Calculated properties

Formula	Space group	Method	Computed excess of the least direct gap over the band gap in TASK [eV]
LiAlO2 (lithium aluminate)	I-42d	TASK	0.22